Simulation summary

According to PBE0-D3(BJ), the gas-phase reaction SnMeCl3 → SnCl3 + Me has a Sn-C bond length to the leaving ligand in the reactant of 2.114 Å, a sum of Wiberg-Mayer bond orders to the leaving ligand of 0.87, an inverse compliance constant of the breaking bond of 227 N/m, a q_Bader(LG), reactant (LG = leaving group) of -0.24 e and an electronic dissociation energy to frozen fragments of 315 kJ mol⁻¹.